CaBiO3 in R3, ion: Cu, by: interstitial, directions: 1
functional: a search for hops corrected in HSE06 (with a learned potential, which alone relaxed some or all structures)
lowest barrier to long-range interstitial Cu migration with the HSE06 hybrid functional: 0.674 eV

Ca2Pd2Sb in C2/c
functional: DFT-r2SCAN
volume per atom: 22.5 Å^3/atom

Ca2Si5N8 in Cc
functional: an estimate of Ce³⁺'s light (r2SCAN+U ΔSCF and a learned potential's force constants, scaled to measurement)
estimated Ce³⁺ 5d→4f emission energy: 2.61 eV

Bi16Ge16TcTe47 in P1
functional: r2SCAN+rVV10
shear modulus: 12 GPa
Young's modulus (Y): 31 GPa

Mg15ZnB144N16 in R3m
functional: DFT-r2SCAN
calculated density: 2.65 g/cc
signed distance to the hull of all other phases (positive above): 0 meV per atom
cohesive energy (E_coh): 6.08 eV per atom

AgHg2BSe4 in I-4
functional: r2SCAN+rVV10
volume per atom: 23.8 Å^3/atom

AgZn3InS5 in C2221, neutral vacancy on the Ag sublattice (V(Ag))
functional: r2SCAN+rVV10
net moment change per monovacancy (ΔM_vac): 0.00 μ_B

TiNb3C4 in Cmmm, dilute As dopant
functional: DFT-r2SCAN
solution energy of As on the C site: 2.58 eV
heat of solution of arsenic on the carbon sublattice at the solubility limit: 3.02 eV
As_C defect relaxation volume ΔV_rel: 12.9 Å^3

Ca4V2O9 in P-3c1
functional: DFT-r2SCAN
calculated density: 3.61 g/cc
signed distance to the hull of all other phases (positive above): 125 meV per atom
cohesive energy (E_coh): 5.86 eV per atom

Sr2CoNbO6 in Fm-3m
functional: DFT-HSE06
formation energy: -2.61 eV per atom

CaNi3Sb2 in C2/m
functional: DFT-r2SCAN
shear modulus: 38 GPa
Young's modulus (Y): 101 GPa

Cu2Nb8O21 in C2/m
functional: DFT-HSE06
theoretical Eg^dir: 2.14 eV

Ca2RuO4 in Pbca
functional: r2SCAN+rVV10
remark: the magnetic order is undecided
magnetization M: 0.29 μB/atom

MnP-type cobalt monophosphide, (010) face
functional: DFT-r2SCAN
r2SCAN E_ads(NH3, molecular): -0.79 eV

Sr2PbO4 in Pbam, (111) surface
functional: DFT-r2SCAN
E_ads(H) on an anion: -1.17 eV

Pd3B in Pnma
functional: RPBE
remark: on (001)
areal double-layer capacitance Cdl from DFT-RPBE: 15.7 μF/cm²
E_pzc from RPBE: 0.02 V